First-principles data

Compound & Method & Remark & Activation energy including any defect formation (along [-111]) [eV] & Activation energy including any defect formation (along [1-45]) [eV] & Activation energy in the easiest direction minus the bulk's [eV] & Activation energy in the easiest direction minus the bulk's, plus the segregation energy [eV] \\
\hline
O diffusion along the Σ7(321)[$\bar{1}$11] STGB in fcc Ir & RPBE & the same calculation in r2SCAN missed its lab check & 1.14 & 1.54 & -1.49 & -2.63 \\